Simulation summary

Zn(C$_2$H$_5$)$_2$ + SiHCl$_3$ → Zn(SiCl$_3$)(C$_2$H$_5$) + C$_2$H$_6$ (silylation, gas phase); ωB97M-V//ωB97X-D3(BJ) (remark: not checked against measurements); ΔH‡ (298 K, singlet path, vs. separated reactants): 142.9 kJ mol⁻¹
gas-phase electron-impact dissociative ionization B(CF$_3$) + e⁻ → B⁺ + CF$_3$ + 2e⁻; PBE0-D3(BJ)//ωB97X-D3(BJ) (remark: not checked against measurements); thermochemical threshold at 0 K: 11.83 eV